Q: What does r2SCAN shifted to the HSE06 gap give for trigonal As3 O8 Tl1 (P3̄)?
A: The photon energy at which the direct absorption coefficient reaches 1 μm⁻¹ is 4.59 eV, the calculated onset–gap separation (E_onset − E_gap) is 1.02 eV, the photon energy at which the direct absorption coefficient reaches 10 μm⁻¹ is 4.70 eV, the direct optical absorption coefficient α at λ = 589 nm is 0.00 per μm and the ideal solar cell efficiency for a 0.5 μm thick absorber with direct absorption only is 0.0 %.